Q: What does HSE06 on r2SCAN geometries give for an O atom (bonded to 3 In; 3.38 Å from the defect) at an O vacancy holding one H (charge -1; as H on metal; the missing O was bonded to 2 In and 1 Zn; nearest metals In at 1.4 Å, In at 2.4 Å, Zn at 2.6 Å, Ga at 3.1 Å and In at 3.7 Å) in InGaZnO4 (amorphous, low density, 4.75 g/cm³) (remark: such values missed their lab check; a learned potential made the glass; metals trap two of the electrons, and in HSE06 such forms are almost never as stable as charge +1)?
A: The C_Q(¹⁷O) is 6.03 MHz.

Task: estimate the HSE06 on r2SCAN geometries result for an O atom (bonded to 3 In and 1 Ga; 3.06 Å from the defect) at an O vacancy (charge +2; the missing O was bonded to 1 In and 2 Ga; nearest metals Ga at 2.0 Å, Ga at 2.1 Å, In at 2.2 Å, Ga at 3.2 Å and In at 3.2 Å) in amorphous oxide of In and Ga in the atomic ratio 3:1 (remark: such values missed their lab check; a learned potential made the glass).
Answer: C_Q(¹⁷O) -2.60 MHz

Task: estimate the r2SCAN result for an O atom (bonded to 3 Ga; 3.48 Å from the defect) at an O vacancy (charge +2; the missing O was bonded to 3 Ga; nearest metals Ga at 2.2 Å, Ga at 2.3 Å, Ga at 2.7 Å, Ga at 3.3 Å and Ga at 3.8 Å) in a-Ga2O3 (remark: such values missed their lab check; a learned potential made the glass).
Answer: C_Q(¹⁷O) 5.08 MHz and quadrupolar asymmetry parameter ηQ 0.29

Task: estimate the HSE06 on r2SCAN geometries result for an O atom (bonded to 2 In, 1 Ga and 1 Zn; 3.52 Å from the defect) at an O vacancy holding one H (charge +1; as H on metal; the missing O was bonded to 2 In and 2 Zn; nearest metals In at 2.1 Å, In at 2.3 Å, Zn at 2.5 Å, Zn at 3.1 Å and In at 3.7 Å) in amorphous In-Ga-Zn oxide (In:Ga:Zn = 2:1:2) (remark: such values missed their lab check; a learned potential made the glass).
Answer: C_Q(¹⁷O) 1.04 MHz

Task: estimate the LAK on r2SCAN geometries result for an O atom (bonded to 1 In, 1 Ga and 2 Zn; 3.03 Å from the defect) at an O vacancy holding one H (charge -1; as H on metal; the missing O was bonded to 2 In and 1 Ga; nearest metals In at 1.4 Å, In at 1.8 Å, Ga at 2.3 Å, Zn at 3.4 Å and Zn at 3.4 Å) in amorphous In-Ga-Zn oxide (In:Ga:Zn = 1:3:2) (remark: such values missed their lab check; a learned potential made the glass; metals trap two of the electrons, and in HSE06 such forms are almost never as stable as charge +1).
Answer: C_Q(¹⁷O) -3.29 MHz

Task: estimate the HSE06 on r2SCAN geometries result for an O atom (bonded to 3 In and 1 Zn; 3.89 Å from the defect) at an O vacancy (charge +2; the missing O was bonded to 3 In and 1 Zn; nearest metals In at 2.5 Å, In at 2.5 Å, In at 2.6 Å, Zn at 2.7 Å and In at 3.3 Å) in a-InGaZnO (In:Ga:Zn = 10:1:1) (remark: such values missed their lab check; a learned potential made the glass).
Answer: C_Q(¹⁷O) 1.90 MHz

Task: estimate the LAK on r2SCAN geometries result for an O atom (bonded to 1 In and 2 Ga; 2.55 Å from the defect) at an O vacancy holding one H (charge -1; as H on metal; the missing O was bonded to 3 Ga; nearest metals Ga at 1.8 Å, Ga at 2.2 Å, Ga at 2.4 Å, Ga at 2.8 Å and Zn at 3.2 Å) in a-InGaZnO (In:Ga:Zn = 1:4:1) (remark: such values missed their lab check; a learned potential made the glass; it may ionize in a larger cell; metals trap two of the electrons, and in HSE06 such forms are almost never as stable as charge +1).
Answer: C_Q(¹⁷O) 6.13 MHz

Q: What does r2SCAN with semicore states give for an O atom (bonded to 1 Ga and 2 Zn at 1.83 to 1.92 Å) in a-InGaZnO (In:Ga:Zn = 1:1:2) (quenched structure 6, no defects) (remark: such values missed their lab check; a learned potential made the glass)?
A: The C_Q(¹⁷O) is 4.81 MHz.

Task: estimate the LAK on r2SCAN geometries result for an O atom (bonded to 1 In and 2 Ga at 1.85 to 2.14 Å) in a-InGaZnO (In:Ga:Zn = 2:2:1) (quenched structure 8, no defects) (remark: such values missed their lab check; a learned potential made the glass).
Answer: C_Q(¹⁷O) 4.82 MHz

Q: What does LAK on r2SCAN geometries give for an O atom (bonded to 1 In, 1 Ga and 1 Zn; 3.31 Å from the defect) at an O vacancy (charge +2; the missing O was bonded to 2 In and 2 Zn; nearest metals In at 2.2 Å, In at 2.3 Å, Zn at 2.4 Å, Zn at 2.8 Å and Zn at 3.0 Å) in a-InGaZnO (In:Ga:Zn = 3:1:1) (remark: such values missed their lab check; a learned potential made the glass)?
A: The C_Q(¹⁷O) is 3.24 MHz.

Task: estimate the HSE06 on r2SCAN geometries result for an O atom (bonded to 2 In and 2 Ga at 1.88 to 2.51 Å) in a-InGaZnO (In:Ga:Zn = 2:1:1) (quenched structure 4, no defects) (remark: such values missed their lab check; a learned potential made the glass; the sign means little, as η is near 1).
Answer: C_Q(¹⁷O) 2.79 MHz

Task: estimate the HSE06 on r2SCAN geometries result for an O atom (bonded to 3 Ga; 3.39 Å from the defect) (the higher in coupling of 2 such) at an O vacancy (charge +2; the missing O was bonded to 2 Ga and 1 Zn; nearest metals Ga at 2.0 Å, Zn at 2.4 Å, Ga at 2.9 Å, Ga at 3.0 Å and Ga at 3.1 Å) in amorphous oxide of Ga and Zn in the atomic ratio 5:1 (remark: such values missed their lab check; a learned potential made the glass; includes a lasting rearrangement of the glass).
Answer: C_Q(¹⁷O) 6.15 MHz

Task: estimate the HSE06 on r2SCAN geometries result for an O atom (bonded to 2 In and 1 Ga; 2.92 Å from the defect) at an O vacancy holding two H (charge 0; as two H on metals; the missing O was bonded to 3 In and 1 Zn; nearest metals In at 1.9 Å, In at 2.5 Å, In at 2.5 Å, Zn at 2.6 Å and In at 3.6 Å) in a-InGaZnO (In:Ga:Zn = 5:1:3) (remark: such values missed their lab check; a learned potential made the glass).
Answer: C_Q(¹⁷O) 5.00 MHz

Task: estimate the r2SCAN result for an O atom (bonded to 2 In and 2 Zn; 2.25 Å from the defect) at an O vacancy holding two H (charge +2; as one H on metal and a hydroxyl; the missing O was bonded to 4 In; nearest metals In at 1.9 Å, In at 2.2 Å, In at 2.3 Å, In at 2.3 Å and Zn at 3.5 Å) in amorphous oxide of In and Zn in the atomic ratio 1:1 (remark: such values missed their lab check; a learned potential made the glass).
Answer: C_Q(¹⁷O) 4.52 MHz and quadrupolar asymmetry parameter ηQ 0.37

Task: estimate the r2SCAN result for an O atom (bonded to 3 In and 1 Ga at 1.88 to 2.28 Å) in amorphous In-Ga-Zn oxide (In:Ga:Zn = 3:1:2) (defect-free, quenched sample 4) (remark: such values missed their lab check; a learned potential made the glass).
Answer: C_Q(¹⁷O) 3.57 MHz and quadrupolar asymmetry parameter ηQ 0.25

Q: What does HSE06 on r2SCAN geometries give for an O atom (bonded to 4 Zn; 2.58 Å from the defect) at an O vacancy holding two H (charge 0; as two H on metals; the missing O was bonded to 1 In and 3 Zn; nearest metals Zn at 1.9 Å, Zn at 2.1 Å, Zn at 2.3 Å, In at 2.6 Å and Zn at 3.1 Å) in a-InGaZnO (In:Ga:Zn = 1:1:4) (remark: such values missed their lab check; a learned potential made the glass)?
A: The C_Q(¹⁷O) is -2.25 MHz.

Q: What does LAK on r2SCAN geometries give for an O atom (bonded to 1 In and 3 Zn; 3.38 Å from the defect) at an O vacancy (charge +2; the missing O was bonded to 1 In, 1 Ga and 2 Zn; nearest metals In at 2.2 Å, Zn at 2.6 Å, Zn at 2.8 Å, Ga at 2.9 Å and Zn at 3.0 Å) in a-InGaZnO (In:Ga:Zn = 5:1:6) (remark: such values missed their lab check; a learned potential made the glass; the structure isn't a minimum in HSE06)?
A: The C_Q(¹⁷O) is 1.75 MHz.

Task: estimate the r2SCAN result for an O atom (bonded to 3 In and 1 Zn at 1.93 to 2.27 Å) in amorphous In-Ga-Zn oxide (In:Ga:Zn = 3:2:1) (defect-free, quenched sample 2) (remark: such values missed their lab check; a learned potential made the glass).
Answer: C_Q(¹⁷O) -1.65 MHz and quadrupolar asymmetry parameter ηQ 0.41